First-principles data

We ran r²SCAN on Zr₂Ru₅InB₂ (space group P4/mbm, No. 127) and found that its interband contribution to ε2 at 3 eV is 23 and its interband contribution to ε2 at 5 eV is 13.

When YMgAl (space group Imma, No. 74) is calculated with r²SCAN, the interband contribution to ε2 at 3 eV is 13 and the interband contribution to ε2 at 5 eV is 5.8.

We ran r²SCAN on BaMgAg₄In₂ (space group R3̄m, No. 166) and found that its interband contribution to ε2 at 0.5 eV is 77, its interband contribution to ε2 at 0.75 eV is 44, its interband contribution to ε2 at 1 eV is 25, its interband contribution to ε2 at 1.25 eV is 22, its interband contribution to ε2 at 1.5 eV is 18 and its interband contribution to ε2 at 2 eV is 11.

When YbCoGe2 (space group Cmcm) is calculated with r²SCAN, the interband contribution to ε2 at 0.5 eV is 70, the interband contribution to ε2 at 0.75 eV is 39, the interband contribution to ε2 at 1 eV is 27, the interband contribution to ε2 at 1.25 eV is 21, the interband contribution to ε2 at 1.5 eV is 16 and the interband contribution to ε2 at 2 eV is 11.

When Y6Sb2PTe3 (space group C2/m) is calculated with r2SCAN+rVV10, the interband contribution to ε2 at 0.5 eV is 36, the interband contribution to ε2 at 0.75 eV is 21, the interband contribution to ε2 at 1 eV is 12, the interband contribution to ε2 at 1.25 eV is 5.8, the interband contribution to ε2 at 1.5 eV is 3.3 and the interband contribution to ε2 at 2 eV is 5.1.

When Sc₂MnSi₂ (space group P4/mbm, No. 127) is calculated with r²SCAN, the interband contribution to ε2 at 0.5 eV is 60, the interband contribution to ε2 at 0.75 eV is 36, the interband contribution to ε2 at 1 eV is 29, the interband contribution to ε2 at 1.25 eV is 24, the interband contribution to ε2 at 1.5 eV is 17 and the interband contribution to ε2 at 2 eV is 14.

We ran r²SCAN on Hf₂CoB₂ (space group P4/mbm, No. 127) and found that its interband contribution to ε2 at 3 eV is 18 and its interband contribution to ε2 at 5 eV is 9.5.

We ran r²SCAN on ScRu2Al10 (space group Cmcm) and found that its interband contribution to ε2 at 0.5 eV is 46, its interband contribution to ε2 at 0.75 eV is 38, its interband contribution to ε2 at 1 eV is 38, its interband contribution to ε2 at 1.25 eV is 29, its interband contribution to ε2 at 1.5 eV is 29 and its interband contribution to ε2 at 2 eV is 29.

When Au₄InSn₅ (space group Immm, No. 71) is calculated with r²SCAN, the interband contribution to ε2 at 0.5 eV is 95, the interband contribution to ε2 at 0.75 eV is 82, the interband contribution to ε2 at 1 eV is 68, the interband contribution to ε2 at 1.25 eV is 51, the interband contribution to ε2 at 1.5 eV is 34 and the interband contribution to ε2 at 2 eV is 18.

We ran r²SCAN on Zr₃Cu₃C (space group Fd3̄m, No. 227) and found that its interband contribution to ε2 at 3 eV is 12 and its interband contribution to ε2 at 5 eV is 7.4.

We ran r²SCAN on Mg₄AgGa (space group C2/m, No. 12) and found that its interband contribution to ε2 at 0.5 eV is 94, its interband contribution to ε2 at 0.75 eV is 55, its interband contribution to ε2 at 1 eV is 45, its interband contribution to ε2 at 1.25 eV is 41, its interband contribution to ε2 at 1.5 eV is 35 and its interband contribution to ε2 at 2 eV is 16.

We ran r²SCAN on NbW₆Mo₅ (space group Immm, No. 71) and found that its interband contribution to ε2 at 3 eV is 24 and its interband contribution to ε2 at 5 eV is 25.